Compound; Space group; Theory; Result
LaMgCu2Ge2; P-3m1; DFT (r2SCAN); "magnitude of e²qQ/h at the Mg site 0.702 MHz; frequency of the uppermost Mg NQR line 0.211 MHz; electric field gradient V_zz at Cu 2.38 ×10²¹ V/m²; EFG asymmetry parameter η at the Cu site 0.00; magnitude of e²qQ/h at the Cu site 12.7 MHz; frequency of the uppermost Cu NQR line 6.33 MHz"
Rb4CrSe4; P4_2/nmc, no. 137; r²SCAN+rVV10; "magnitude of e²qQ/h at the Cr site 5.35 MHz; frequency of the uppermost Cr NQR line 2.67 MHz; electric field gradient V_zz at Se 12.6 ×10²¹ V/m²; EFG asymmetry parameter η at the Se site 0.24"
KCaBe2(BO3)2F; P-31c, no. 163; DFT (r2SCAN); "magnitude of e²qQ/h at the Ca site 2.79 MHz; frequency of the uppermost Ca NQR line 0.599 MHz; electric field gradient V_zz at Be 0.54 ×10²¹ V/m²; EFG asymmetry parameter η at the Be site 0.00; magnitude of e²qQ/h at the Be site 0.689 MHz; frequency of the uppermost Be NQR line 0.345 MHz"
LaICl2; P2_1/m, no. 11; r²SCAN+rVV10; "magnitude of e²qQ/h at the I site 136 MHz; frequency of the uppermost I NQR line 36.4 MHz"